Computed values

Mo2C (101) on WN (10-10) | r2SCAN+rVV10 | work of separation 2.92 J/m2 | shortest film–substrate distance 1.99 Å | interfacial contact potential -0.633 eV
La2BiO2 (103) on Zr (10-11) | r2SCAN+rVV10 | work of separation 2.02 J/m2 | shortest film–substrate distance 2.08 Å | interfacial contact potential -0.274 eV
ScS (100) on FeAl3Si2 (001) | r2SCAN+rVV10 | work of separation 1.37 J/m2 | shortest film–substrate distance 2.79 Å | interfacial contact potential -2.02 eV
hexagonal Si3N4 (10-10) on Bi2Te2Se (0001) | r2SCAN+rVV10 | work of separation 0.676 J/m2 | shortest film–substrate distance 2.19 Å | interface dipole (ID) 1.22 eV
LaSeF (0001) on BeSe (111)A | r2SCAN+rVV10 | work of separation 1.34 J/m2 | shortest film–substrate distance 2.23 Å | interface dipole (ID) -0.165 eV
Pt (100) on SrNbO3 (010) | r2SCAN+rVV10 | work of separation 3.31 J/m2 | shortest film–substrate distance 2.29 Å | interfacial contact potential 3.83 eV
ZrN (100) on BAs (110) | r2SCAN+rVV10 (remark: this method failed a lab check: work of separation) | work of separation 1.67 J/m2
P4/nmm LaOBr(001) on F-43m GaN(110) | r2SCAN+rVV10 | work of separation 0.265 J/m2 | shortest film–substrate distance 2.91 Å | interface dipole (ID) -0.474 eV
Bi (0001) on Ti2GaN (0001) | r2SCAN+rVV10 | work of separation 2.22 J/m2 | shortest film–substrate distance 2.78 Å | interfacial contact potential -0.671 eV
Cu2SnTe3 (010) on hexagonal C (0001), lattice match 2 | r2SCAN+rVV10 | work of separation 0.230 J/m2 | shortest film–substrate distance 3.56 Å | interfacial contact potential 0.174 eV
InP (100) on AgAlO2 (10-10), lattice match 2 | r2SCAN+rVV10 | work of separation 0.783 J/m2 | shortest film–substrate distance 2.16 Å | interface dipole (ID) 0.138 eV
Cu2ZnGeS4 (001) on Ca3BN3 (110) | r2SCAN+rVV10 | work of separation 0.989 J/m2 | shortest film–substrate distance 1.85 Å | interface dipole (ID) 1.38 eV
SrNb4O6 (001) on Ru (10-10) | r2SCAN+rVV10 | work of separation 2.60 J/m2 | shortest film–substrate distance 2.20 Å | interfacial contact potential -1.85 eV
TlCl (100) on La4Ti3O12 (10-14) | r2SCAN+rVV10 | work of separation 0.609 J/m2 | shortest film–substrate distance 2.49 Å | interface dipole (ID) -0.290 eV
VNi3 (101) on TbHg (100) | r2SCAN+rVV10 | work of separation 4.41 J/m2 | shortest film–substrate distance 2.57 Å | interfacial contact potential 1.33 eV
Cu2SiS3 (010) on Gd3NbO7 (100) | r2SCAN+rVV10 | work of separation 1.69 J/m2 | shortest film–substrate distance 1.63 Å | interface dipole (ID) 3.27 eV
Pm-3m NiAl(111) on P63/mmc ScAl3C3(0001) | r2SCAN+rVV10 (remark: this method failed a lab check: work of separation) | work of separation 2.72 J/m2
Rb2SnCl6 (110) on GaAs (110) | r2SCAN+rVV10 | work of separation 0.364 J/m2 | shortest film–substrate distance 2.25 Å | interface dipole (ID) -0.0154 eV
P42/mmc PtS(100) on Immm Sr2PdO3(001) | r2SCAN+rVV10 | work of separation 1.41 J/m2 | shortest film–substrate distance 1.93 Å | interface dipole (ID) 1.76 eV
BaSrTi2O6 (110) [perovskite (100)] on cubic PbTiO3 (100) | r2SCAN+rVV10 | work of separation 2.66 J/m2 | shortest film–substrate distance 1.98 Å | interface dipole (ID) -2.85 eV
Co2AlSi2 (01-11) on MnPt (001), lattice match 2 | r2SCAN+rVV10 | work of separation 3.67 J/m2 | shortest film–substrate distance 2.44 Å | interfacial contact potential -0.546 eV
Ni3B (010) on cubic TaN (100) | r2SCAN+rVV10 | work of separation 3.74 J/m2 | shortest film–substrate distance 1.97 Å | interfacial contact potential 1.74 eV
C2/c SrAl4O7(110) on Fm-3m MgS(100) | r2SCAN+rVV10 | work of separation 1.57 J/m2 | shortest film–substrate distance 1.95 Å | interface dipole (ID) -0.885 eV
In (101) on TaN (11-20) (P-6m2) | r2SCAN+rVV10 | work of separation 2.30 J/m2 | shortest film–substrate distance 2.27 Å | interfacial contact potential -0.715 eV
Pm-3m LuPd(111) on C2/m CuAl(10-1) | r2SCAN+rVV10 | work of separation 3.23 J/m2 | shortest film–substrate distance 2.42 Å | interfacial contact potential -0.605 eV
LuS (100) on Cu (111), lattice match 3 | r2SCAN+rVV10 | work of separation 2.09 J/m2 | shortest film–substrate distance 2.60 Å | interfacial contact potential -2.58 eV
P4/mbm Hf3Ge2(111) on P63mc AlN(10-10) | r2SCAN+rVV10 (remark: this method failed a lab check: work of separation) | work of separation 2.77 J/m2
F-43m AlP(110) on I4/mmm Ba2SnO4(001) | r2SCAN+rVV10 | work of separation 0.632 J/m2 | shortest film–substrate distance 1.71 Å | interface dipole (ID) 2.27 eV
SrBr2 (001) on Si (100) | r2SCAN+rVV10 | work of separation 0.692 J/m2 | shortest film–substrate distance 2.48 Å | interface dipole (ID) -0.876 eV
Fe(110) on Ta2C(01−11) (anti-CdI2 structure) | r2SCAN+rVV10 | work of separation 4.17 J/m2 | metal–substrate work of adhesion W_a (not exceeding 2σ_metal) 4.17 J/m2 | θ_c 62.0 deg | separation between the metal and substrate slabs 2.05 Å
tetragonal MoO2 (101) on Sr3V2O8 (01-12), lattice match 3 | r2SCAN+rVV10 (remark: this method failed a lab check: work of separation) | work of separation 0.926 J/m2
Al (111) on HoTl (110) | r2SCAN+rVV10 | work of separation 1.81 J/m2 | shortest film–substrate distance 2.82 Å | interfacial contact potential 0.303 eV